Calculated properties

orthorhombic La3Zn2Ga (Cmmm)
functional: PET-OMat-S (machine-learned potential)
lowest zone-center optical phonon frequency (negative if imaginary): 23.11 1/cm

CsNa2Bi (Pmmn), -1% uniaxial strain along [010]
functional: MACE-MPA-0 (machine-learned potential)
lowest zone-center optical phonon frequency (negative if imaginary): 37.23 1/cm

monoclinic BaMgPO4F (C2/c)
functional: PBEsol0
lowest zone-center optical phonon frequency (negative if imaginary): 39.30 1/cm

CrB-type niobium monoboride
functional: PET-OMat-S (machine-learned potential)
lowest zone-center optical phonon frequency (negative if imaginary): 216.3 1/cm

tetragonal Sr2CdO2ClBr (I4mm)
functional: DFT-PBEsol
lowest zone-center optical phonon frequency (negative if imaginary): 51.72 1/cm
mean high-frequency relative permittivity: 4.072
zero-frequency electronic refractive index (directional average): 2.018
Δn (ne − no): -0.001

tetragonal InAl2P2N (I-4m2)
functional: DFT-PBEsol
lowest zone-center optical phonon frequency (negative if imaginary): 79.65 1/cm
κl,avg (300 K): 13.92 W/mK
basal-plane (⊥ c) lattice thermal conductivity at room temperature: 17.49 W/mK
directionally averaged lattice thermal conductivity at room temperature without isotope scattering: 13.94 W/mK

tetragonal TaW5Nb2 (I4/mmm)
functional: DFT-PBEsol
lowest zone-center optical phonon frequency (negative if imaginary): 142.0 1/cm
basal-plane ρe-ph at room temperature: 3.736 micro-ohm cm
phonon resistivity ρph parallel to c at room temperature: 3.762 micro-ohm cm
e-ph coupling constant: 0.202
electron mean free path λ (300 K): 22.77 nm

tetragonal Cs2GeCl5I (I4mm)
functional: N12
lowest zone-center optical phonon frequency (negative if imaginary): -28.68 1/cm
mean high-frequency relative permittivity: 2.922
zero-frequency electronic refractive index (directional average): 1.709

CaLa2SnO6 (R3)
functional: DFT (r2SCAN)
lowest zone-center optical phonon frequency (negative if imaginary): 80.70 1/cm
mean high-frequency relative permittivity: 4.139
zero-frequency electronic refractive index (directional average): 2.034
Δn (ne − no): -0.077

orthorhombic Mo4Pt3Cu (Cmm2)
functional: DFT-PBEsol
lowest zone-center optical phonon frequency (negative if imaginary): 99.70 1/cm
e-ph coupling constant: 0.380
electron mean free path λ (300 K): 5.361 nm

In5P2As3 (R3m)
functional: DFT (r2SCAN)
lowest zone-center optical phonon frequency (negative if imaginary): 33.84 1/cm
κl,avg (300 K): 27.10 W/mK
basal-plane (⊥ c) lattice thermal conductivity at room temperature: 27.53 W/mK
lattice thermal conductivity κL along c at room temperature: 26.26 W/mK
directionally averaged lattice thermal conductivity at room temperature without isotope scattering: 27.17 W/mK

trigonal Ga5AlN4As2 (P3m1)
functional: PET-OMat-S (machine-learned potential)
lowest zone-center optical phonon frequency (negative if imaginary): 43.46 1/cm